First-principles data

| Crystal | Case | Theory | Remark | Result |
|---|---|---|---|---|
| an O vacancy holding one H in amorphous In-La oxide (In:La = 5:1) | mean over sites | DD-PBE0 + transition-state theory with r2SCAN prefactors | a learned potential made the glass; not checked against measurements; in r2SCAN it would probably ionise first at some sites | lg(k/s⁻¹) at 100 °C of the lowest-barrier reaction turning metal-bound H into hydroxyl, q = +1 -3.0; lg(k/s⁻¹) at 250 °C of the lowest-barrier reaction turning metal-bound H into hydroxyl, q = +1 1.6; lg(k/s⁻¹) at 400 °C of the lowest-barrier reaction turning metal-bound H into hydroxyl, q = +1 4.1 |
| bare Mo(110) | ordered monolayer of the thiol C6HF5S (R-SH → RS* + ½ H2, R = pentafluorophenyl), 4.09 molecules per nm², 2 per cell | rev-vdW-DF2 | - | mean molecule–substrate bond count 3 per molecule; mean d(S_mol–Mo_surf) 2.46 Å |
| the reaction Al(CH3CH(CH2)CH3)(CH2CHCH2)* → Al(CH3CH(CH2)CH3)* + CH2CHCH2* on Al-terminated Ni2Al3(10-11) | - | optB88-vdW//rev-vdW-DF2 | the same calculation in rev-vdW-DF2 missed its lab check; the saddle has no imaginary mode on a rigid slab; the barrier may be too low, as DFT didn't follow the whole path | activation barrier relative to the adsorbed reactant 0.06 eV |
| O vacancy near the interface of Hf0.5Zr0.5O2 on SiO2 on Si(001) | 0.1 Å into the amorphous SiO2 from interface 2, the first interface of SiO2 with Hf0.5Zr0.5O2 | HISS | one site in one model; shallow levels aren't counted | equilibrium charge state at EF = E_VBM of Si 2 e; defect charge state with the Fermi level at the Si conduction band edge 0.00 e |
| interstitially incorporated N2 molecule in amorphous gallium-zinc oxide (Ga:Zn molar ratio of 1:1) | - | HISS | a learned potential made the glass; not checked against measurements; a lower hop is often missed; one hop doesn't show how mobile it is | standard deviation of the lowest single-hop N2 migration barrier over void-adjacent sites in charge state 0 0.45 eV |
| hydroxyl-covered monoclinic HfO2(-111) with OH densities of 2.3 nm⁻² (terminal) and 2.3 nm⁻² (bridging) | surface Hf atom (bonded to 6 O, and to Cl of the adsorbate; 1.9 Å below the adsorbate-free surface's top heavy atom; one of 2 alike) beside intact adsorbed WCl6, θ = 0.76 nm⁻² | HSE06 ΔSCF on r2SCAN+rVV10 geometries | its lab check passed, but had no case like this; its calibration, in a metal, may not carry over; at best metastable, as a reacted form is lower; a bond of the surface opens; less sure for a transition metal in a compound | Hf 4f7/2 core ionization energy (relative to the vacuum level of the surface with no adsorbate, calibrated using one experimental peak) 21.43 eV |
| surface reaction Si2H6* → SiH3SiH2* + H* on silicon-terminated NiSi2(111) precovered with 5.2 CH2CHCH2/nm² | in-plane cell area 1.15 nm² | RPBE//rev-vdW-DF2 | not checked against measurements; the surface itself rearranges; the layer rearranges into a lower form than its reference; the layer rearranges into a higher form than its reference, and a lower one may exist; the layer has a lower arrangement that the search missed; the search may have missed a lower arrangement of the layer | energy of reaction with all species adsorbed separately 0.38 eV |
| polar orthorhombic (Pca21) HfO2 with Tb on 18.8% of the cation sites and compensating vacancies on 4.69% of the O sites | stress-free, one quasi-random Hf26Tb6O61 cell | r2SCAN+rVV10 | the polar phase is strongly distorted | mean Bader charge on Tb atoms 2.21 e; mean Bader charge on Hf atoms 2.72 e; mean Bader charge on O atoms -1.38 e |
| HCl* → Cl* + H* on RhAl(110) (Al/Rh-terminated) with 8.9 O/nm² preadsorbed | in-plane cell area 1.01 nm² | rev-vdW-DF2 | this method missed its lab check on clean surfaces' barriers; the surface itself rearranges; an adsorbed state may be short-lived; only a state on top of the layer, and a chemisorbed one may have been missed; the saddle has no imaginary mode on a rigid slab; may include a further rebuilding of the surface | activation barrier relative to the adsorbed reactant 0.04 eV |
| polar Pca2₁ phase of Hf0.5Zr0.5O2 with 12.5 cat.% Gd and F on 6.25% of anion sites | no applied stress, random alloy modelled by one Hf14Zr14Gd4O60F4 SQS, single-domain, axis convention: 1 the longest axis, 3 parallel to P on the fluorite-referenced branch | r2SCAN+rVV10 | not checked against measurements | elastic stiffness constant C11 365 GPa; elastic stiffness constant C22 374 GPa; elastic stiffness constant C33 362 GPa; elastic stiffness constant C23 130 GPa; elastic stiffness constant C13 116 GPa; elastic stiffness constant C12 148 GPa |
| amorphous In-Zn oxide (In:Zn = 1:5) | O atom (bonded to 4 Zn; 3.41 Å from the defect) (the higher in shift of 2 such) at interstitial H (charge +1; as a hydroxyl; nearest metals Zn at 2.2 Å, Zn at 2.4 Å, Zn at 2.6 Å, Zn at 2.7 Å and In at 2.8 Å) | r2SCAN meta-GGA | not checked against measurements; a learned potential made the glass; without the cell's charged background, about 0.2 eV higher per unit of positive charge; with the core hole its sign may differ | O 1s binding energy shift without final-state effects, relative to the O average in the defect-free film 0.28 eV; O 1s BE shift (initial state only, same atom, defective minus pristine) 0.12 eV |
| indium gallium oxide (amorphous, 3 In per 1 Ga) | O atom (bonded to 3 In and 1 Ga; 3.52 Å from the defect) at an O vacancy holding one H (charge +1; as H on metal; the missing O was bonded to 3 In and 1 Ga; nearest metals Ga at 2.0 Å, In at 2.1 Å, In at 2.2 Å, In at 2.4 Å and In at 3.6 Å) | HSE06 on r2SCAN geometries | such values missed their lab check; a learned potential made the glass | C_Q (e²qQ/h) of ¹⁷O -2.39 MHz |